compound, symmetry, functional, total magnetic moment per atom [μB per atom]
HNi8Si8Te8, "R3m, No. 160", DFT-r2SCAN, 0.00